First-principles data

CaFe2PAs (I4mm), (100) surface, 7.8 Å film / GGA-PBE (remark: doubtful) / specific surface energy 1.6 J/m²
Ta2O5 (Pmmn), (010) surface, 19.5 Å film / GGA-PBEsol / specific surface energy 0.7 J/m²
ZrN (P63/mmc), (10-10) surface, 5.5 Å film / GGA-PBEsol / specific surface energy 2.3 J/m²
Ga3Al2Sb5 (Imm2), (100) surface, 6.5 Å film / GGA-PBEsol / specific surface energy 0.6 J/m²
(100) TiPdAlAs surface (Pmn21, No. 31), 3.6 Å thick / PET-OMat-S (machine-learned potential) / specific surface energy 1.1 J/m²
ThCr2Si2-type BaRu2As2 (I4/mmm), (101) surface, 3.9 Å film / DFT-LDA (remark: doubtful: it includes the strain energy of another functional's geometry) / specific surface energy 1.5 J/m²
(100) HfTi2 surface (C2/m, No. 12), 15.9 Å thick / MACE-MPA-0 (machine-learned potential) / specific surface energy 2.0 J/m²
chalcopyrite CuInSe2 (I-42d), (110) surface, 4.1 Å film / DFT-LDA (remark: doubtful: it includes the strain energy of another functional's geometry) / specific surface energy 0.5 J/m²
(11-20) PtCoOSe surface (R3m, No. 160), 4.6 Å thick / GGA-PBE (remark: doubtful: it includes the strain energy of another functional's geometry) / specific surface energy 0.6 J/m²
(11-20) TaNbC2 surface (P-6m2, No. 187), 9.2 Å thick / MACE-MPA-0 (machine-learned potential) / specific surface energy 2.2 J/m²
(100) Sc2Ni2Sn surface (P4/mbm, No. 127), 10.5 Å thick / DFT-LDA / specific surface energy 1.7 J/m²
nickel monoboride (NiB) (Cmcm, No. 63), (100) slab, 5.8 Å thick / GGA-PBE (remark: doubtful: it includes the strain energy of another functional's geometry) / specific surface energy 2.2 J/m²
(110) WCu surface (P4/mmm, No. 123), 11.2 Å thick / PET-OMAD-S (machine-learned potential) / specific surface energy 2.7 J/m²
(10-10) wurtzite indium mononitride surface, 6.1 Å thick / SevenNet-0 (machine-learned potential) / specific surface energy 1.1 J/m²
Sc2InAl2N5 (C2/m), (100) surface, 17.6 Å film / GGA-PBEsol / specific surface energy 2.9 J/m²
(100) Sc3Ga2N5 surface (C2/m, No. 12), 18.0 Å thick / PW91 (remark: doubtful: it includes the strain energy of another functional's geometry) / specific surface energy 2.7 J/m²